Simulation summary

crystal	functional	d(Ga-N) to the leaving ligand in the reactant [Å]	total Mayer-Wiberg bond order to the leaving ligand	inverse compliance constant of the breaking bond [N/m]	total Bader charge of the departing ligand in the reactant complex [e]	unrelaxed electronic dissociation energy [kJ mol⁻¹]
gas-phase reaction GaF3(NH3) → GaF3 + NH3	PBE0-D3(BJ)	2.042	0.44	137	0.17	187